Relaxed structures from a DFT study of Sc at the coincidence interface of Mo(110) with TiN(001)

They can include metastable forms and reference structures, such as a clean host or a free molecule. Learned potentials proposed many of the starting structures, and made any amorphous part.

A periodic cell (Mo69N40ScTi40), relaxed in r2SCAN with the first 32 atoms held:
150
Lattice="8.1857 0 0 1.819 10.29 0 0 0 22.2019" pbc="T T T"
N 4.09 0.006 18.455
N 6.087 2.063 18.514
N 3.911 8.24 18.514
N 8.182 0.006 18.633
Ti 6.169 0.065 18.627
Ti 4.034 2.012 18.583
Ti 6.021 4.099 18.626
Ti 3.978 6.204 18.626
Ti 5.964 8.291 18.583
Ti 3.829 10.238 18.627
N 2.019 2.012 18.674
Ti 8.172 2.114 18.725
N 4.009 4.093 18.707
N 8.087 4.115 18.713
Ti 1.993 4.153 18.685
N 1.911 6.188 18.713
N 5.989 6.21 18.707
Ti 8.005 6.15 18.685
Ti 1.826 8.189 18.725
N 7.979 8.291 18.674
Mo 4.085 3.926 20.912
Mo 5.914 6.377 20.912
Mo 2.296 1.406 21.02
Mo 7.702 8.897 21.02
Mo 7.676 1.219 21.227
Mo 5.025 1.287 21.184
Mo 6.89 3.856 21.203
Mo 3.109 6.447 21.203
Mo 4.973 9.016 21.184
Mo 2.322 9.084 21.227
Mo 1.296 3.853 21.275
Mo 8.702 6.45 21.275
Mo 4.09 0.007 1.063
Mo 3.173 2.603 1.114
Mo 5.879 2.582 1.098
Mo 2.299 5.145 1.149
Mo 4.995 5.149 1.093
Mo 7.692 5.159 1.148
Mo 4.116 7.724 1.099
Mo 6.816 7.698 1.112
Mo 1.366 0.047 1.156
Mo 0.453 2.554 1.167
Mo 9.537 7.75 1.17
Mo 8.625 10.257 1.157
Mo 2.284 1.296 3.341
Mo 4.095 3.869 3.35
Mo 7.704 9.018 3.35
Mo 4.986 1.297 3.351
Mo 7.714 1.292 3.371
Mo 1.352 3.865 3.364
Mo 6.803 3.864 3.351
Mo 3.184 6.438 3.35
Mo 5.901 6.44 3.35
Mo 8.63 6.442 3.363
Mo 2.274 9.01 3.366
Mo 4.993 9.015 3.356
Mo 1.349 0.002 5.595
Mo 4.08 0.008 5.567
Mo 6.788 0.014 5.577
Mo 3.171 2.578 5.59
Mo 5.897 2.584 5.569
Mo 8.637 2.577 5.57
Mo 2.275 5.149 5.559
Mo 4.996 5.152 5.585
Mo 7.717 5.157 5.578
Mo 4.101 7.715 5.555
Mo 6.796 7.729 5.592
Mo 9.524 7.726 5.552
Mo 3.12 6.405 7.736
Mo 2.281 9.073 7.695
Mo 2.293 1.326 7.782
Mo 7.719 1.283 7.81
Mo 5.014 1.355 7.837
Mo 1.336 3.841 7.798
Mo 4.089 3.896 7.819
Mo 6.879 3.861 7.763
Mo 5.893 6.412 7.82
Mo 8.637 6.454 7.764
Mo 7.696 9.015 7.789
Mo 4.942 8.962 7.866
Mo 6.327 0.178 9.961
Mo 8.396 2.402 10.007
Mo 7.785 5.709 10.046
Sc 1.686 7.913 9.99
Mo 6.264 8.249 10.02
Mo 3.651 10.247 9.981
Mo 3.742 2.018 10.05
Mo 5.732 4.009 10.063
Mo 2.228 4.49 10.088
Mo 4.269 6.217 10.082
Ti 4.104 0.003 12.074
Ti 8.184 0.01 12.145
Ti 2.005 2.089 12.148
Ti 6.097 2.061 12.143
N 2.038 0.006 12.168
N 6.153 0.015 12.172
N 4.035 2.049 12.214
N 8.155 2.077 12.191
Ti 4.007 4.125 12.218
Ti 8.108 4.114 12.203
N 3.979 6.197 12.243
Ti 6.022 6.162 12.221
N 8.047 6.156 12.236
N 1.859 8.216 12.181
Ti 3.928 8.242 12.192
N 5.98 8.245 12.193
Ti 8.003 8.22 12.196
N 1.971 4.142 12.265
N 6.047 4.094 12.254
Ti 1.906 6.176 12.276
N 0.002 0.007 14.296
Ti 2.044 0.003 14.274
N 4.096 0.005 14.254
Ti 6.145 0.014 14.28
Ti 4.045 2.049 14.305
N 2.001 2.062 14.323
N 6.098 2.06 14.289
Ti 8.146 2.064 14.304
Ti 3.969 6.189 14.337
Ti 1.866 8.243 14.307
N 3.915 8.242 14.3
N 8.006 8.238 14.326
Ti 5.962 8.25 14.301
Ti 1.966 4.122 14.367
N 4.005 4.12 14.363
Ti 6.046 4.107 14.355
N 8.098 4.121 14.357
N 1.915 6.177 14.37
N 6.008 6.179 14.358
Ti 8.045 6.173 14.352
N 2.042 0.006 16.448
Ti 4.09 0.007 16.445
N 6.142 0.006 16.447
Ti 8.185 0.007 16.487
Ti 1.989 2.055 16.516
N 4.045 2.061 16.454
Ti 6.104 2.054 16.461
N 8.143 2.059 16.488
N 1.953 4.118 16.534
Ti 3.996 4.115 16.537
N 6.052 4.123 16.502
Ti 8.102 4.111 16.514
Ti 1.902 6.188 16.505
N 3.955 6.178 16.497
Ti 6.01 6.186 16.534
N 8.051 6.182 16.528
N 1.859 8.242 16.503
Ti 3.897 8.248 16.455
N 5.958 8.241 16.454
Ti 8.014 8.248 16.507

A periodic cell (Mo69N40ScTi40), relaxed in r2SCAN with the first 32 atoms held:
150
Lattice="8.1857 0 0 1.819 10.29 0 0 0 22.2019" pbc="T T T"
N 4.09 0.006 18.455
N 6.087 2.063 18.514
N 3.911 8.24 18.514
N 8.182 0.006 18.633
Ti 6.169 0.065 18.627
Ti 4.034 2.012 18.583
Ti 6.021 4.099 18.626
Ti 3.978 6.204 18.626
Ti 5.964 8.291 18.583
Ti 3.829 10.238 18.627
N 2.019 2.012 18.674
Ti 8.172 2.114 18.725
N 4.009 4.093 18.707
N 8.087 4.115 18.713
Ti 1.993 4.153 18.685
N 1.911 6.188 18.713
N 5.989 6.21 18.707
Ti 8.005 6.15 18.685
Ti 1.826 8.189 18.725
N 7.979 8.291 18.674
Mo 4.085 3.926 20.912
Mo 5.914 6.377 20.912
Mo 2.296 1.406 21.02
Mo 7.702 8.897 21.02
Mo 7.676 1.219 21.227
Mo 5.025 1.287 21.184
Mo 6.89 3.856 21.203
Mo 3.109 6.447 21.203
Mo 4.973 9.016 21.184
Mo 2.322 9.084 21.227
Mo 1.296 3.853 21.275
Mo 8.702 6.45 21.275
Mo 4.089 0.012 1.066
Mo 3.179 2.612 1.108
Mo 5.881 2.589 1.095
Mo 5.001 5.159 1.095
Mo 7.697 5.166 1.147
Mo 4.117 7.729 1.096
Mo 6.822 7.705 1.11
Mo 1.371 0.053 1.157
Mo 0.458 2.559 1.169
Mo 2.302 5.152 1.15
Mo 9.542 7.756 1.17
Mo 8.629 10.262 1.156
Mo 2.284 1.304 3.346
Mo 4.993 1.309 3.347
Mo 4.097 3.877 3.348
Mo 5.901 6.448 3.343
Mo 7.717 1.306 3.368
Mo 1.362 3.878 3.354
Mo 6.815 3.876 3.354
Mo 3.191 6.45 3.353
Mo 8.635 6.455 3.363
Mo 2.284 9.02 3.364
Mo 5.01 9.017 3.354
Mo 7.714 9.028 3.35
Mo 1.377 0.018 5.582
Mo 4.082 0.037 5.553
Mo 6.817 0.021 5.567
Mo 3.178 2.607 5.581
Mo 5.894 2.603 5.561
Mo 8.641 2.586 5.573
Mo 2.275 5.171 5.564
Mo 5.005 5.176 5.585
Mo 7.722 5.169 5.567
Mo 4.1 7.744 5.569
Mo 6.82 7.744 5.601
Mo 9.55 7.742 5.561
Mo 7.688 8.991 7.71
Mo 2.288 1.323 7.786
Mo 7.751 1.317 7.752
Mo 4.992 1.41 7.779
Mo 1.345 3.881 7.776
Mo 4.084 3.928 7.815
Mo 6.883 3.895 7.776
Mo 5.899 6.407 7.821
Mo 3.121 6.454 7.766
Mo 8.656 6.489 7.807
Mo 2.266 9.058 7.793
Mo 4.981 8.996 7.858
Sc 6.375 0.119 9.976
Mo 8.423 2.466 9.98
Mo 1.707 7.843 9.988
Mo 3.622 10.178 9.963
Mo 3.731 2.058 10.052
Mo 5.731 3.977 10.074
Mo 2.219 4.463 10.077
Mo 7.805 5.774 10.086
Mo 4.274 6.259 10.076
Mo 6.203 8.179 10.053
Ti 3.904 8.228 12.137
Ti 5.904 10.28 12.13
N 6.154 0.005 12.168
N 4.021 2.043 12.208
Ti 1.992 2.075 12.151
Ti 6.087 2.059 12.209
N 8.149 2.069 12.166
Ti 3.992 4.128 12.211
Ti 8.099 4.104 12.205
Ti 6.008 6.141 12.213
Ti 1.9 6.17 12.203
N 1.859 8.208 12.187
N 5.969 8.227 12.205
Ti 8.009 8.202 12.165
Ti 1.829 10.283 12.188
N 3.849 10.281 12.167
N 1.96 4.13 12.276
N 6.037 4.085 12.256
N 8.041 6.147 12.263
N 3.967 6.189 12.257
Ti 4.038 2.045 14.292
N 1.994 2.055 14.323
N 6.091 2.055 14.303
Ti 8.14 2.059 14.292
Ti 1.859 8.224 14.298
N 3.908 8.231 14.291
Ti 5.957 8.238 14.289
N 8.002 8.226 14.325
N 1.819 10.286 14.302
Ti 3.861 10.28 14.284
N 5.908 10.286 14.263
Ti 7.959 10.287 14.29
Ti 1.959 4.121 14.376
N 3.997 4.114 14.362
Ti 6.038 4.106 14.359
N 8.092 4.112 14.359
N 1.907 6.172 14.355
Ti 3.959 6.185 14.351
N 6.001 6.172 14.36
Ti 8.04 6.166 14.362
N 2.041 0.003 16.45
Ti 4.09 0.003 16.442
N 6.141 0.001 16.462
Ti 8.184 0.001 16.48
Ti 1.985 2.052 16.516
N 4.04 2.059 16.454
Ti 6.102 2.051 16.455
N 8.141 2.056 16.486
N 1.949 4.114 16.536
Ti 3.992 4.112 16.538
N 6.047 4.12 16.502
Ti 8.1 4.106 16.514
Ti 1.899 6.186 16.513
N 3.95 6.175 16.5
Ti 6.006 6.183 16.538
N 8.049 6.178 16.531
N 1.858 8.238 16.485
Ti 3.897 8.244 16.462
N 5.957 8.237 16.451
Ti 8.011 8.243 16.516

A periodic cell (Mo69N40ScTi40), relaxed in r2SCAN with the first 32 atoms held:
150
Lattice="8.1857 0 0 1.819 10.29 0 0 0 22.2019" pbc="T T T"
N 4.09 0.006 18.455
N 6.087 2.063 18.514
N 3.911 8.24 18.514
N 8.182 0.006 18.633
Ti 6.169 0.065 18.627
Ti 4.034 2.012 18.583
Ti 6.021 4.099 18.626
Ti 3.978 6.204 18.626
Ti 5.964 8.291 18.583
Ti 3.829 10.238 18.627
N 2.019 2.012 18.674
Ti 8.172 2.114 18.725
N 4.009 4.093 18.707
N 8.087 4.115 18.713
Ti 1.993 4.153 18.685
N 1.911 6.188 18.713
N 5.989 6.21 18.707
Ti 8.005 6.15 18.685
Ti 1.826 8.189 18.725
N 7.979 8.291 18.674
Mo 4.085 3.926 20.912
Mo 5.914 6.377 20.912
Mo 2.296 1.406 21.02
Mo 7.702 8.897 21.02
Mo 7.676 1.219 21.227
Mo 5.025 1.287 21.184
Mo 6.89 3.856 21.203
Mo 3.109 6.447 21.203
Mo 4.973 9.016 21.184
Mo 2.322 9.084 21.227
Mo 1.296 3.853 21.275
Mo 8.702 6.45 21.275
Mo 3.182 2.588 1.116
Mo 5.884 2.563 1.106
Mo 2.308 5.127 1.149
Mo 5.006 5.132 1.098
Mo 4.122 7.706 1.099
Mo 6.824 7.682 1.113
Mo 5.913 10.282 1.071
Mo 1.375 0.03 1.162
Mo 0.458 2.535 1.175
Mo 7.7 5.142 1.153
Mo 9.543 7.733 1.172
Mo 8.632 10.239 1.161
Mo 2.295 1.261 3.353
Mo 5.004 1.262 3.363
Mo 7.723 1.261 3.369
Mo 1.373 3.824 3.371
Mo 4.105 3.831 3.359
Mo 6.812 3.828 3.367
Mo 3.199 6.405 3.351
Mo 5.91 6.405 3.358
Mo 8.644 6.403 3.359
Mo 2.289 8.982 3.372
Mo 5.021 8.979 3.358
Mo 7.72 8.984 3.356
Mo 0.474 2.536 5.559
Mo 3.219 2.518 5.62
Mo 5.924 2.534 5.59
Mo 2.288 5.103 5.569
Mo 5.011 5.106 5.597
Mo 7.737 5.111 5.568
Mo 1.37 7.674 5.558
Mo 4.109 7.66 5.564
Mo 6.826 7.669 5.587
Mo 3.196 10.239 5.558
Mo 5.907 10.244 5.584
Mo 8.621 10.259 5.611
Mo 7.816 1.174 7.791
Mo 2.224 1.258 7.79
Mo 1.363 3.78 7.805
Mo 6.911 3.83 7.78
Mo 3.13 6.354 7.763
Mo 5.931 6.358 7.838
Mo 8.682 6.417 7.778
Mo 4.961 8.886 7.826
Mo 7.748 8.876 7.794
Mo 2.299 8.955 7.778
Mo 4.1 3.904 7.857
Sc 5.031 1.228 8.162
Mo 3.678 10.123 9.938
Mo 3.378 2.442 9.991
Mo 8.242 2.447 9.971
Mo 1.647 7.913 10.04
Mo 6.221 8.296 10.046
Mo 8.524 10.117 9.98
Mo 5.797 4.157 10.098
Mo 2.051 4.617 10.105
Mo 7.773 5.898 10.11
Mo 4.248 6.319 10.088
Ti 4.079 0.052 11.994
Ti 0.014 0.03 12.145
N 6.15 0.035 12.115
N 3.998 2.097 12.119
Ti 6.065 2.081 12.074
Ti 3.911 8.275 12.139
N 2.034 0.035 12.159
Ti 1.953 2.102 12.163
N 8.117 2.097 12.176
Ti 8.07 4.139 12.196
Ti 3.966 4.18 12.217
Ti 5.987 6.21 12.238
N 1.861 8.239 12.216
Ti 7.993 8.232 12.167
N 5.965 8.286 12.213
N 6.01 4.131 12.254
N 1.919 4.183 12.274
Ti 1.89 6.218 12.285
N 3.95 6.236 12.26
N 8.019 6.188 12.287
N 4.084 0.033 14.222
Ti 2.04 0.023 14.276
Ti 6.127 0.035 14.259
N 8.172 0.028 14.291
N 1.988 2.082 14.316
Ti 4.031 2.075 14.28
N 6.079 2.08 14.257
Ti 8.124 2.083 14.293
Ti 6.026 4.121 14.34
Ti 1.85 8.261 14.324
N 3.902 8.264 14.297
Ti 5.953 8.284 14.303
N 7.995 8.261 14.327
Ti 1.942 4.144 14.368
N 3.985 4.141 14.357
N 8.075 4.14 14.359
N 1.897 6.2 14.38
Ti 3.954 6.211 14.357
N 5.99 6.201 14.364
Ti 8.024 6.194 14.377
N 2.037 0.017 16.445
Ti 4.086 0.02 16.439
N 6.135 0.018 16.44
N 4.039 2.07 16.445
Ti 8.177 0.02 16.479
Ti 1.986 2.063 16.498
Ti 6.094 2.062 16.454
N 8.135 2.069 16.482
N 1.944 4.128 16.534
Ti 3.99 4.121 16.53
N 6.043 4.131 16.495
Ti 8.092 4.117 16.518
Ti 1.895 6.2 16.507
N 3.946 6.189 16.503
Ti 6.001 6.197 16.532
N 8.044 6.194 16.537
N 1.854 8.256 16.495
Ti 3.896 8.262 16.462
N 5.952 8.253 16.452
Ti 8.005 8.263 16.511

A periodic cell (Mo69N40ScTi40), relaxed in r2SCAN with the first 32 atoms held:
150
Lattice="8.1857 0 0 1.819 10.29 0 0 0 22.2019" pbc="T T T"
N 4.09 0.006 18.455
N 6.087 2.063 18.514
N 3.911 8.24 18.514
N 8.182 0.006 18.633
Ti 6.169 0.065 18.627
Ti 4.034 2.012 18.583
Ti 6.021 4.099 18.626
Ti 3.978 6.204 18.626
Ti 5.964 8.291 18.583
Ti 3.829 10.238 18.627
N 2.019 2.012 18.674
Ti 8.172 2.114 18.725
N 4.009 4.093 18.707
N 8.087 4.115 18.713
Ti 1.993 4.153 18.685
N 1.911 6.188 18.713
N 5.989 6.21 18.707
Ti 8.005 6.15 18.685
Ti 1.826 8.189 18.725
N 7.979 8.291 18.674
Mo 4.085 3.926 20.912
Mo 5.914 6.377 20.912
Mo 2.296 1.406 21.02
Mo 7.702 8.897 21.02
Mo 7.676 1.219 21.227
Mo 5.025 1.287 21.184
Mo 6.89 3.856 21.203
Mo 3.109 6.447 21.203
Mo 4.973 9.016 21.184
Mo 2.322 9.084 21.227
Mo 1.296 3.853 21.275
Mo 8.702 6.45 21.275
Mo 4.087 0.011 1.067
Mo 3.171 2.606 1.112
Mo 5.875 2.585 1.097
Mo 4.994 5.153 1.095
Mo 7.69 5.161 1.148
Mo 4.115 7.726 1.094
Mo 6.816 7.703 1.111
Mo 1.363 0.049 1.162
Mo 0.453 2.557 1.17
Mo 2.298 5.15 1.151
Mo 9.535 7.754 1.168
Mo 8.622 10.262 1.154
Mo 5.891 6.451 3.347
Mo 2.281 1.302 3.352
Mo 4.984 1.302 3.354
Mo 7.706 1.303 3.37
Mo 1.352 3.87 3.359
Mo 4.093 3.873 3.351
Mo 6.801 3.873 3.356
Mo 8.626 6.45 3.36
Mo 3.174 6.452 3.354
Mo 2.275 9.026 3.357
Mo 4.993 9.02 3.353
Mo 7.706 9.023 3.358
Mo 1.345 0.019 5.592
Mo 4.079 0.022 5.57
Mo 6.795 0.017 5.592
Mo 3.17 2.594 5.591
Mo 5.889 2.596 5.579
Mo 8.636 2.585 5.566
Mo 2.277 5.158 5.551
Mo 4.984 5.17 5.58
Mo 7.703 5.158 5.551
Mo 4.079 7.738 5.561
Mo 6.783 7.741 5.583
Mo 9.516 7.732 5.582
Mo 8.675 6.513 7.677
Mo 2.284 1.324 7.8
Mo 5.021 1.349 7.838
Mo 7.717 1.296 7.812
Mo 1.311 3.859 7.774
Mo 4.061 3.919 7.812
Mo 6.854 3.889 7.755
Mo 3.1 6.443 7.784
Mo 5.869 6.427 7.806
Mo 4.945 8.999 7.824
Mo 7.688 9.016 7.814
Mo 2.264 9.08 7.791
Mo 6.406 0.135 9.966
Mo 8.392 2.43 10.01
Sc 7.848 5.794 10.034
Mo 1.727 7.935 10.001
Mo 6.17 8.298 10.039
Mo 3.617 10.132 9.983
Mo 3.791 2.011 10.056
Mo 5.687 3.902 10.073
Mo 2.268 4.346 10.097
Mo 4.277 6.233 10.076
Ti 0.011 -0.001 12.11
Ti 6.11 2.041 12.149
Ti 2.012 2.066 12.147
Ti 3.926 8.229 12.132
Ti 5.92 10.284 12.084
N 4.047 2.032 12.229
N 8.164 2.068 12.192
Ti 4.017 4.118 12.228
N 6.048 4.085 12.246
N 8.047 6.137 12.24
Ti 1.923 6.174 12.219
Ti 6.014 6.151 12.243
N 1.867 8.219 12.186
N 5.976 8.24 12.211
Ti 8.01 8.21 12.157
N 3.859 10.279 12.183
N 7.982 10.287 12.17
N 1.981 4.123 12.268
Ti 8.107 4.1 12.269
N 3.981 6.186 12.251
Ti 6.152 0 14.281
Ti 4.047 2.038 14.315
Ti 8.155 2.048 14.315
N 2.005 2.054 14.326
N 6.102 2.051 14.295
Ti 6.048 4.1 14.346
Ti 3.963 6.185 14.348
Ti 1.864 8.23 14.293
N 3.916 8.233 14.289
Ti 5.967 8.243 14.297
N 8.011 8.23 14.319
N 1.825 10.285 14.288
Ti 3.864 10.281 14.285
N 5.919 10.285 14.255
Ti 1.97 4.119 14.357
N 4.009 4.113 14.362
N 8.102 4.108 14.364
N 1.917 6.173 14.36
N 6.008 6.172 14.363
Ti 8.054 6.173 14.354
N 2.044 0.003 16.449
Ti 4.094 0.002 16.443
N 6.144 0.001 16.448
Ti 0 0.001 16.49
Ti 6.105 2.05 16.461
Ti 1.993 2.05 16.516
N 4.048 2.057 16.458
N 8.146 2.054 16.492
N 1.955 4.115 16.53
Ti 3.999 4.114 16.536
N 6.052 4.119 16.499
Ti 8.103 4.106 16.503
Ti 1.901 6.188 16.512
N 3.954 6.176 16.5
Ti 6.01 6.184 16.534
N 8.052 6.179 16.538
N 1.862 8.238 16.486
Ti 3.9 8.245 16.46
N 5.959 8.237 16.452
Ti 8.015 8.242 16.511

A periodic cell (Mo69N40ScTi40), relaxed in r2SCAN with the first 32 atoms held:
150
Lattice="8.1857 0 0 1.819 10.29 0 0 0 22.2019" pbc="T T T"
N 4.09 0.006 18.455
N 6.087 2.063 18.514
N 3.911 8.24 18.514
N 8.182 0.006 18.633
Ti 6.169 0.065 18.627
Ti 4.034 2.012 18.583
Ti 6.021 4.099 18.626
Ti 3.978 6.204 18.626
Ti 5.964 8.291 18.583
Ti 3.829 10.238 18.627
N 2.019 2.012 18.674
Ti 8.172 2.114 18.725
N 4.009 4.093 18.707
N 8.087 4.115 18.713
Ti 1.993 4.153 18.685
N 1.911 6.188 18.713
N 5.989 6.21 18.707
Ti 8.005 6.15 18.685
Ti 1.826 8.189 18.725
N 7.979 8.291 18.674
Mo 4.085 3.926 20.912
Mo 5.914 6.377 20.912
Mo 2.296 1.406 21.02
Mo 7.702 8.897 21.02
Mo 7.676 1.219 21.227
Mo 5.025 1.287 21.184
Mo 6.89 3.856 21.203
Mo 3.109 6.447 21.203
Mo 4.973 9.016 21.184
Mo 2.322 9.084 21.227
Mo 1.296 3.853 21.275
Mo 8.702 6.45 21.275
Mo 4.091 0.017 1.063
Mo 3.178 2.617 1.111
Mo 5.878 2.593 1.095
Mo 2.303 5.156 1.149
Mo 5 5.16 1.092
Mo 7.695 5.168 1.149
Mo 4.116 7.732 1.096
Mo 6.821 7.707 1.108
Mo 1.371 0.058 1.155
Mo 0.455 2.566 1.173
Mo 9.541 7.759 1.169
Mo 8.629 10.268 1.155
Mo 2.287 1.312 3.343
Mo 5.899 6.461 3.349
Mo 5.003 9.03 3.346
Mo 7.71 9.034 3.349
Mo 4.997 1.317 3.351
Mo 7.715 1.319 3.357
Mo 1.36 3.883 3.362
Mo 4.096 3.884 3.351
Mo 6.807 3.888 3.358
Mo 3.191 6.452 3.354
Mo 8.637 6.458 3.357
Mo 2.279 9.033 3.359
Mo 4.078 0.046 5.552
Mo 6.806 0.03 5.584
Mo 1.355 0.053 5.565
Mo 3.188 2.618 5.596
Mo 5.901 2.607 5.572
Mo 8.645 2.602 5.563
Mo 2.274 5.188 5.571
Mo 5.003 5.188 5.606
Mo 7.719 5.18 5.562
Mo 6.819 7.735 5.571
Mo 9.539 7.748 5.559
Mo 4.09 7.765 5.555
Mo 4.939 9.053 7.712
Mo 7.738 9.068 7.724
Mo 2.295 1.343 7.792
Mo 7.75 1.32 7.786
Mo 1.331 3.885 7.776
Mo 4.078 3.911 7.844
Mo 6.886 3.912 7.774
Mo 5.862 6.41 7.789
Mo 3.103 6.466 7.778
Mo 8.629 6.527 7.797
Mo 2.267 9.074 7.789
Mo 5.035 1.366 7.859
Mo 6.471 0.19 9.95
Mo 8.368 2.407 10.008
Mo 1.666 7.899 9.98
Sc 6.224 8.215 9.989
Mo 3.555 10.245 9.977
Mo 3.768 1.975 10.057
Mo 5.747 4.037 10.088
Mo 2.231 4.423 10.107
Mo 7.947 5.683 10.079
Mo 4.13 6.143 10.134
Ti 6.095 2.044 12.142
Ti 2 2.072 12.139
Ti 5.91 10.283 12.14
N 7.974 10.287 12.144
Ti 10.001 10.279 12.131
N 4.037 2.028 12.219
N 8.152 2.061 12.203
Ti 4.005 4.092 12.244
Ti 8.098 4.092 12.225
Ti 6.019 6.149 12.248
N 8.051 6.139 12.235
Ti 1.901 6.168 12.224
N 1.861 8.211 12.181
Ti 3.915 8.223 12.175
N 5.979 8.226 12.178
Ti 8.018 8.207 12.203
N 3.843 10.277 12.162
N 1.969 4.119 12.285
N 6.042 4.083 12.257
N 3.962 6.175 12.262
Ti 6.144 -0.001 14.264
N 1.998 2.05 14.327
Ti 4.042 2.039 14.312
N 6.095 2.046 14.294
Ti 8.146 2.051 14.317
Ti 3.962 6.177 14.341
Ti 8.046 6.162 14.348
Ti 1.863 8.225 14.305
N 3.908 8.229 14.297
Ti 5.96 8.232 14.3
N 8.009 8.226 14.326
N 1.819 10.283 14.295
Ti 3.859 10.28 14.268
N 5.912 10.284 14.26
Ti 1.962 4.113 14.375
N 4.002 4.109 14.371
Ti 6.044 4.096 14.353
N 8.095 4.11 14.363
N 1.911 6.166 14.363
N 6.003 6.165 14.366
N 2.04 0.001 16.445
Ti 4.091 0 16.441
N 6.142 -0.001 16.444
Ti 8.182 -0.001 16.493
Ti 1.988 2.049 16.52
Ti 6.103 2.045 16.463
N 4.044 2.055 16.456
N 8.142 2.051 16.493
N 1.95 4.112 16.537
Ti 3.995 4.11 16.537
N 6.05 4.115 16.502
Ti 8.101 4.104 16.514
Ti 1.9 6.185 16.515
N 3.952 6.174 16.499
Ti 6.008 6.181 16.536
N 8.05 6.176 16.527
N 1.86 8.237 16.488
Ti 3.899 8.242 16.459
N 5.958 8.234 16.462
Ti 8.013 8.242 16.508

A periodic cell (Mo69N40ScTi40), relaxed in r2SCAN with the first 32 atoms held:
150
Lattice="8.1857 0 0 1.819 10.29 0 0 0 22.2019" pbc="T T T"
N 4.09 0.006 18.455
N 6.087 2.063 18.514
N 3.911 8.24 18.514
N 8.182 0.006 18.633
Ti 6.169 0.065 18.627
Ti 4.034 2.012 18.583
Ti 6.021 4.099 18.626
Ti 3.978 6.204 18.626
Ti 5.964 8.291 18.583
Ti 3.829 10.238 18.627
N 2.019 2.012 18.674
Ti 8.172 2.114 18.725
N 4.009 4.093 18.707
N 8.087 4.115 18.713
Ti 1.993 4.153 18.685
N 1.911 6.188 18.713
N 5.989 6.21 18.707
Ti 8.005 6.15 18.685
Ti 1.826 8.189 18.725
N 7.979 8.291 18.674
Mo 4.085 3.926 20.912
Mo 5.914 6.377 20.912
Mo 2.296 1.406 21.02
Mo 7.702 8.897 21.02
Mo 7.676 1.219 21.227
Mo 5.025 1.287 21.184
Mo 6.89 3.856 21.203
Mo 3.109 6.447 21.203
Mo 4.973 9.016 21.184
Mo 2.322 9.084 21.227
Mo 1.296 3.853 21.275
Mo 8.702 6.45 21.275
Mo 4.083 0.018 1.065
Mo 3.169 2.615 1.111
Mo 5.872 2.595 1.096
Mo 2.296 5.159 1.149
Mo 4.992 5.164 1.094
Mo 7.686 5.173 1.147
Mo 4.111 7.735 1.1
Mo 6.813 7.712 1.109
Mo 1.362 0.057 1.16
Mo 8.635 2.567 1.171
Mo 9.533 7.763 1.172
Mo 8.62 10.269 1.157
Mo 2.275 1.314 3.347
Mo 4.082 3.893 3.35
Mo 6.792 3.89 3.349
Mo 4.978 1.319 3.354
Mo 7.701 1.316 3.366
Mo 1.343 3.89 3.358
Mo 3.171 6.467 3.353
Mo 5.889 6.465 3.355
Mo 8.62 6.472 3.359
Mo 2.267 9.037 3.368
Mo 4.989 9.034 3.36
Mo 7.697 9.04 3.357
Mo 1.343 0.048 5.592
Mo 4.069 0.044 5.572
Mo 6.788 0.041 5.589
Mo 3.159 2.62 5.582
Mo 5.881 2.607 5.561
Mo 8.629 2.607 5.551
Mo 2.252 5.194 5.559
Mo 4.968 5.199 5.577
Mo 7.694 5.183 5.572
Mo 4.073 7.766 5.57
Mo 6.786 7.755 5.602
Mo 9.51 7.763 5.578
Mo 6.888 3.955 7.676
Mo 2.249 1.338 7.767
Mo 7.695 1.332 7.81
Mo 4.998 1.397 7.833
Mo 1.312 3.887 7.785
Mo 4.036 3.93 7.785
Mo 3.084 6.454 7.758
Mo 5.872 6.457 7.825
Mo 8.631 6.548 7.792
Mo 2.242 9.084 7.798
Mo 7.684 9.064 7.805
Mo 4.945 9.023 7.853
Mo 6.401 0.182 9.966
Mo 8.441 2.357 10.02
Mo 1.694 7.837 9.997
Mo 6.278 8.191 10.004
Mo 3.608 10.189 9.984
Mo 3.696 1.897 10.052
Sc 5.809 3.873 10.057
Mo 2.292 4.399 10.085
Mo 7.956 5.777 10.087
Mo 4.169 6.281 10.089
Ti 3.925 8.225 12.135
Ti 8.026 8.202 12.118
Ti 1.835 10.273 12.106
Ti 5.935 10.256 12.081
N 4.054 2.018 12.203
Ti 6.117 2.021 12.209
N 8.18 2.05 12.201
Ti 2.026 2.066 12.165
Ti 8.118 4.093 12.225
Ti 6.026 6.138 12.222
N 8.066 6.141 12.248
Ti 1.931 6.161 12.201
N 3.983 6.178 12.249
N 1.871 8.205 12.193
N 5.991 8.216 12.187
N 3.867 10.266 12.181
N 7.989 10.274 12.173
N 1.987 4.115 12.277
Ti 4.021 4.105 12.263
N 6.054 4.069 12.252
N 2.012 2.046 14.328
Ti 4.055 2.029 14.296
N 6.108 2.038 14.305
Ti 8.159 2.046 14.305
Ti 6.058 4.1 14.349
Ti 3.974 6.178 14.336
Ti 8.055 6.162 14.347
Ti 1.869 8.221 14.301
N 3.922 8.223 14.284
Ti 5.975 8.23 14.292
N 8.017 8.219 14.311
N 1.831 10.278 14.292
Ti 3.87 10.271 14.284
N 5.925 10.276 14.252
Ti 7.979 10.274 14.29
Ti 1.972 4.113 14.368
N 4.012 4.105 14.373
N 8.108 4.106 14.366
N 1.923 6.166 14.355
N 6.017 6.165 14.356
N 2.047 -0.001 16.448
N 5.964 8.233 16.45
Ti 5.915 10.288 16.443
N 7.967 10.286 16.449
Ti 1.995 2.048 16.516
Ti 6.108 2.045 16.456
N 4.05 2.053 16.455
N 8.149 2.05 16.49
N 1.956 4.112 16.534
Ti 4 4.109 16.535
N 6.056 4.116 16.509
Ti 8.106 4.104 16.514
Ti 1.906 6.185 16.514
N 3.958 6.173 16.497
Ti 6.013 6.179 16.533
N 8.056 6.175 16.526
N 1.865 8.236 16.486
Ti 3.904 8.241 16.458
Ti 8.018 8.239 16.513
Ti 1.825 10.286 16.492
